Simulation summary

Task: estimate the r2SCAN meta-GGA result for MgRhF₆ in R3̄, #148.
Answer: largest spin moment on one atom 0.636 μB

Task: estimate the HISS result for the (11-20) surface of CsNiBr3 in P63/mmc (14.8 Å film).
Answer: largest spin moment on one atom 1.694 μB

Task: estimate the HSE06 hybrid DFT result for InCr₄NiSe₈ in F4̄3m, #216 (remark: doubtful).
Answer: largest spin moment on one atom 3.132 μB

Q: What does DFT (PBEsol) give for a Mn₂GeSe₄(101) slab in I4̄2m, #121 (slab thickness = 10.1 Å) (remark: not the ground state)?
A: The largest spin moment on one atom is 4.071 μB.